First-principles data

Formula & Symmetry & Theory & Remark & Result \\
\hline
Sc9InAl2 & P4/mmm & r2SCAN & - & aluminum 3p occupation number per atom 2.8; band center ε_3p − EF of occupied Al states -1.84 eV \\
MgNi3B2 & P6_422 & r2SCAN & - & reflectivity for light of wavelength 450 nm 43 %; reflectivity for light of wavelength 550 nm 51 %; reflectivity for light of wavelength 633 nm 58 %; reflectivity for light of wavelength 650 nm 58 % \\
RbPtGe2 & Cmcm & r2SCAN & - & Re(ε) at 633 nm 2.0; ε″(633 nm) 11 \\
La4IrTe2Se & P2/m & r2SCAN+rVV10 & - & elastic tensor component C46 13.0 GPa \\
C5H3AgBrNO3S & C2/c & r2SCAN+rVV10 & - & hole effective mass along [010] 5.8 mₑ; hole effective mass at 11° from [10−1] 41 mₑ \\
C12H17NS & P2_1 & HSE06 & - & calculated band gap Eg 4.45 eV \\
CuFeRhO4 & C222_1 & r2SCAN+U & - & effective mass of electrons 4.00 mₑ \\
Zr6IrAl2 & P-62m & r2SCAN & - & Vzz(Al) 3.33 ×10²¹ V/m²; η of the EFG at Al 0.00; magnitude of the Al quadrupole coupling constant 11.8 MHz; highest pure quadrupole resonance frequency of aluminum 3.54 MHz \\
Ni3PtZn4 & Pmmm & r2SCAN & - & mean Bader basin volume V_Bader of Ni 12.1 Å3; mean Bader basin volume V_Bader of Pt 18.3 Å3; mean Bader basin volume V_Bader of Zn 10.9 Å3 \\
Rb2InWF6 & Fm-3m & r2SCAN+U & - & volume 19.8 Å³/atom \\
HfZrSnC & P-3m1 & r2SCAN & - & Vzz(Hf) 8.67 ×10²¹ V/m²; η of the EFG at Hf 0.00; magnitude of the Hf quadrupole coupling constant 707 MHz; highest pure quadrupole resonance frequency of hafnium 151 MHz; Vzz(Zr) 3.70 ×10²¹ V/m²; η of the EFG at Zr 0.00 \\
SrNi2RhGa4 & R-3m & r2SCAN & - & volume 17.1 Å³/atom \\
HfZrAuC & R3m & r2SCAN & - & imaginary part of the dielectric constant due to interband transitions at 3 eV 10; imaginary part of the dielectric constant due to interband transitions at 5 eV 8.3 \\
La2NiSi & Amm2 & r2SCAN & - & σ_abs/V for a small spherical nanoparticle in water at λ = 400–700 nm 16 μm²/μm³; σ_abs/V for a small spherical nanoparticle in water at λ = 700–1350 nm 5.0 μm²/μm³ \\
Rb4Np3PuO12 & C2/m & r2SCAN+U & - & ⟨q_Bader⟩(Rb) 0.84 e; ⟨q_Bader⟩(Np) 2.74 e; ⟨q_Bader⟩(Pu) 2.47 e; ⟨q_Bader⟩(O) -1.17 e \\
TiSbS2 & R-3m & r2SCAN & - & bare plasma frequency ωpl 5.30 eV; rms electron group velocity at EF 6.61 ×10⁵ m/s; ρλ 12.8 ×10⁻¹⁶ Ω m²; plasma frequency along the direction where it is lowest 4.20 eV; max. plasma freq. 5.77 eV; product of resistivity and electron mean free path along the most favourable axis 11.3 ×10⁻¹⁶ Ω m² \\
Au4Zn3In & Pmma & r2SCAN & - & (ρλ)_max (worst transport axis) 11.9 ×10⁻¹⁶ Ω m² \\
LaYPtAu & Amm2 & r2SCAN & - & lightness in the CIE L*a*b* color space 70; a* 8; color parameter b* 2; C* (CIELAB color) 8 \\
Rb4AsBr & C2/c & HSE06 & - & calculated band gap Eg 0.28 eV \\
LaYCuGa & F-43m & r2SCAN & metallic, and in good metals electrons carry most of the heat & K/G 2.36; longitudinal elastic wave velocity (vl) 3.98 km/s; transverse speed of sound 2.07 km/s; mean sound speed 2.32 km/s; Debye temperature 239 K; κL,min 0.54 W/(m K) \\
SrPd2AuGe & P4/nmm & r2SCAN & - & elastic tensor component C11 137 GPa; elastic tensor component C12 51.8 GPa; elastic tensor component C13 83.5 GPa; elastic tensor component C33 159 GPa; elastic tensor component C44 47.6 GPa; elastic tensor component C66 42.3 GPa \\
ScRh8 & I4/mmm & r2SCAN & - & enthalpy of formation -0.23 eV/atom \\
Sc3Sn & P6_3/mmc & r2SCAN & metallic, and in good metals electrons carry most of the heat & K/G 1.72; longitudinal elastic wave velocity (vl) 5.26 km/s; transverse speed of sound 3.01 km/s; mean sound speed 3.35 km/s; Debye temperature 351 K; κL,min 0.78 W/(m K) \\
ScRh3Ga2 & Cmmm & r2SCAN & - & imaginary part of the dielectric constant due to interband transitions at 3 eV 15; imaginary part of the dielectric constant due to interband transitions at 5 eV 14 \\